Computed values

monoclinic ordered Ta₀.₅Nb₀.₅O₂ (P2₁/c, monoclinic) (+1.2% biaxial strain in the (100) plane) was studied in GGA-PBEsol, where its density of electronic states g(E) within roughly 0.4 eV on either side of the Fermi level equals 0.426 states/eV per atom, its E_strained − E_unstrained equals 3.713 meV atom⁻¹ and its average in-plane normal stress (+ tensile, − compressive) equals 4.821 GPa. monoclinic MnCoSn₂ (P2/m, monoclinic) was studied in GGA-PBEsol, where its density of electronic states g(E) within roughly 0.4 eV on either side of the Fermi level equals 0.736 states/eV per atom, its electron spin polarization in an energy window around E_F equals -34.28 % and its highest spin magnetic moment among all atomic sites equals 2.725 Bohr magnetons. Within PBE+D3(BJ), hexagonal W₂MoReS₈ (P6̄m2, hexagonal) is found to have a density of electronic states g(E) within roughly 0.4 eV on either side of the Fermi level of 0.254 states/eV per atom. hexagonal Lu₂CoIn₃ (P6₃/mmc, hexagonal) (no spin) was studied in GGA-PBEsol, where its density of electronic states g(E) within roughly 0.4 eV on either side of the Fermi level equals 0.686 states/eV per atom and its total energy with respect to the ferromagnetically initialised solution equals 0.66 meV per Co atom. Within WC, orthorhombic CoNi₄Si₁₀ (Immm, orthorhombic) is found to have a density of electronic states g(E) within roughly 0.4 eV on either side of the Fermi level of 0.234 states/eV per atom. Within GGA-PBE, trigonal Ru₆Rh₇Co (P3m1, trigonal) (+1% biaxial strain in the (0001) plane) is found to have a density of electronic states g(E) within roughly 0.4 eV on either side of the Fermi level of 1.240 states/eV per atom, an electron spin polarization in an energy window around E_F of -1.17 %, a highest spin magnetic moment among all atomic sites of 1.538 Bohr magnetons, an E_strained − E_unstrained of 4.398 meV atom⁻¹ and an average in-plane normal stress (+ tensile, − compressive) of 5.170 GPa. Within LDA, Mo5B2Si (I4/mcm) (at 2.5 GPa) is found to have a density of electronic states g(E) within roughly 0.4 eV on either side of the Fermi level of 0.628 states/eV per atom. Within r²SCAN, cubic CoCuIr₄O₈ (F4̄3m, cubic) (remark: doubtful) is found to have a density of electronic states g(E) within roughly 0.4 eV on either side of the Fermi level of 0.367 states/eV per atom and an electron spin polarization in an energy window around E_F of -30.77 %. Within vdW-DF-C09, CuSn5O6 (P4mm) is found to have a density of electronic states g(E) within roughly 0.4 eV on either side of the Fermi level of 0.150 states/eV per atom. orthorhombic Pt₅CoAl₆ (Cmmm, orthorhombic) was studied in GGA-PBE, where its density of electronic states g(E) within roughly 0.4 eV on either side of the Fermi level equals 0.415 states/eV per atom, its electron spin polarization in an energy window around E_F equals -10.19 % and its highest spin magnetic moment among all atomic sites equals 0.828 Bohr magnetons. Within GGA-PBEsol, rhombohedral Ti₃Ni₄ (R3̄, rhombohedral) (+1.12% shear strain between [11-20] and [1-100]) is found to have a density of electronic states g(E) within roughly 0.4 eV on either side of the Fermi level of 0.895 states/eV per atom, an E_strained − E_unstrained of 0.215 meV atom⁻¹ and a τ_shear of 0.459 GPa. Within r²SCAN, MgCo6Ge6 (P6/mmm) is found to have a density of electronic states g(E) within roughly 0.4 eV on either side of the Fermi level of 0.488 states/eV per atom.